{"compound": "Sc2Ge2Te5", "space_group": "P-3m1", "system": "(11-20) biaxial strain, ε∥ = +1%, ε⊥ = 0", "method": "HSE06", "computed E_gap [eV]": 1.15}